H4MnO2Br2 in C2/m, +3% uniaxial strain along [010]; r²SCAN (remark: not the ground state); distance from O to its farthest first-shell neighbor: 0.976 Å; average lateral strain: -0.823 %
HfV₂O₆ in C222, #21, -2% biaxial strain in the (100) plane; PBE; distance from O to its farthest first-shell neighbor: 1.943 Å; out-of-plane strain normal to (100): 2.685 %
Ca₂RuO₄ (dicalcium ruthenate) in Cmce, #64, +1.5% uniaxial strain along [010]; PBEsol; distance from O to its farthest first-shell neighbor: 2.247 Å; average lateral strain: -0.532 %
LuGa₂AlO₆ in Cm, #8, +3% biaxial strain in the (001) plane; PBE; distance from O to its farthest first-shell neighbor: 2.283 Å; out-of-plane strain normal to (001): -1.499 %
ScTaO₄ (scandium tantalate) in Cmmm, #65, -2.4% biaxial strain in the (001) plane; PBE; distance from O to its farthest first-shell neighbor: 2.120 Å; out-of-plane strain normal to (001): 1.494 %
ordered Ta₀.₂₅Nb₀.₇₅O₂ in C2/m, #12, +2% uniaxial strain along [100]; PBE; distance from O to its farthest first-shell neighbor: 2.091 Å; average lateral strain: -0.803 %
ordered Ge₀.₅Si₀.₅O₂ in Cmmm, #65, +2% uniaxial strain along [001]; PBEsol; distance from O to its farthest first-shell neighbor: 1.915 Å; average lateral strain: -0.633 %
SnSiO4 in P2, +1% biaxial strain in the (001) plane; PBEsol; distance from O to its farthest first-shell neighbor: 1.940 Å; out-of-plane strain normal to (001): -0.486 %
Nb₂ZrMoO₈ in Pmm2, #25, -1.5% uniaxial strain along [010]; PBEsol; distance from O to its farthest first-shell neighbor: 2.614 Å; average lateral strain: 0.413 %
Si₂N₂O (disilicon dinitride oxide) in Cmc2₁, #36, -2% uniaxial strain along [100]; PBE; distance from O to its farthest first-shell neighbor: 1.631 Å; average lateral strain: 0.421 %
vaterite calcium carbonate (Ama2 model), at 10 GPa; PBE; distance from O to its farthest first-shell neighbor: 1.293 Å; volume change: -14.64 %
Bi₂SiO₅ (bismuth metasilicate) in Cmc2₁, #36; PBE; distance from O to its farthest first-shell neighbor: 2.317 Å
GeSiN₂O in Cm, #8, -2% uniaxial strain along [100]; PBE; distance from O to its farthest first-shell neighbor: 1.777 Å; average lateral strain: 0.335 %
Cd₄SbB₃O₁₀ in Cm, #8, -1% biaxial strain in the (010) plane; PBE; distance from O to its farthest first-shell neighbor: 1.997 Å; out-of-plane strain normal to (010): 0.759 %
TiVO4 in P21/c, +1.5% biaxial strain in the (001) plane; LDA; distance from O to its farthest first-shell neighbor: 1.969 Å; out-of-plane strain normal to (001): -1.180 %
ScGa₃O₆ in Cm, #8, +3% biaxial strain in the (001) plane; PBEsol; distance from O to its farthest first-shell neighbor: 2.188 Å; out-of-plane strain normal to (001): -1.741 %
KNaBi₂Hf₄O₁₂ in Pmm2, #25, +1% biaxial strain in the (100) plane; PBEsol; distance from O to its farthest first-shell neighbor: 2.178 Å; out-of-plane strain normal to (100): -0.794 %
Hf3N2O3 in Cmcm; PBEsol; distance from O to its farthest first-shell neighbor: 2.297 Å
RuWO5 in Amm2; PBEsol; distance from O to its farthest first-shell neighbor: 2.096 Å
TiSiO4 in P2, -1.6% uniaxial strain along [010]; PBEsol; distance from O to its farthest first-shell neighbor: 1.812 Å; average lateral strain: 0.055 %
Mg2TiSn3O10 in Cm, +0.75% biaxial strain in the (001) plane; LDA; distance from O to its farthest first-shell neighbor: 2.229 Å; out-of-plane strain normal to (001): -0.512 %
Sn₃MgO₄ in Amm2, #38; PBE+D3(BJ); distance from O to its farthest first-shell neighbor: 2.246 Å
monoclinic sodium hydroxide, +1.6% uniaxial strain along [001]; PBE; distance from O to its farthest first-shell neighbor: 0.973 Å
ordered Zr₀.₂₅Ti₀.₇₅O₂ in P2, #3, -1.6% uniaxial strain along [001]; r²SCAN; distance from O to its farthest first-shell neighbor: 2.217 Å; average lateral strain: 0.504 %
TiGeSi₂O₈ in Immm, #71, +1% biaxial strain in the (100) plane; r²SCAN; distance from O to its farthest first-shell neighbor: 1.983 Å; out-of-plane strain normal to (100): -0.594 %
WRu₃O₈ in C2/m, #12, -4.5% biaxial strain in the (010) plane; PBEsol; distance from O to its farthest first-shell neighbor: 2.043 Å; out-of-plane strain normal to (010): 8.343 %
ordered In₀.₅Al₁.₅O₃ in Cm, #8, +2.4% biaxial strain in the (010) plane; r²SCAN; distance from O to its farthest first-shell neighbor: 2.194 Å; out-of-plane strain normal to (010): -1.217 %
GeO (germanium monoxide) in Cmc2₁, #36, at 1 GPa; rev-vdW-DF2; distance from O to its farthest first-shell neighbor: 1.998 Å; volume change: -3.538 %
AlTaO₄ (aluminum tantalate) in C2/m, #12, -1.5% biaxial strain in the (001) plane; PBE; distance from O to its farthest first-shell neighbor: 2.171 Å; out-of-plane strain normal to (001): 0.945 %
ordered W₀.₅Mo₀.₅O₃ in P2₁/m, #11, -0.75% biaxial strain in the (001) plane; rev-vdW-DF2; distance from O to its farthest first-shell neighbor: 2.000 Å; out-of-plane strain normal to (001): 1.259 %
GeSi2O6 in C2; PBE (remark: doubtful); distance from O to its farthest first-shell neighbor: 1.769 Å
ordered Hf₀.₅Zr₀.₅O₂ in Pc, #7, -1.5% biaxial strain in the (100) plane; PBE; distance from O to its farthest first-shell neighbor: 2.258 Å; out-of-plane strain normal to (100): 1.109 %